Calculated properties

## orthorhombic In5Mg5Sr2 (No. 47)
r²SCAN results
stiffness matrix element C44: 17.1 GPa
stiffness matrix element C55: 16.8 GPa
stiffness matrix element C66: 23.9 GPa

## rhombohedral WMg3O6 (No. 148)
r²SCAN results
stiffness matrix element C11: 257 GPa
stiffness matrix element C12: 100 GPa
stiffness matrix element C13: 98.7 GPa
stiffness matrix element C33: 213 GPa
stiffness matrix element C44: 81.7 GPa
stiffness matrix element C14: -9.7 GPa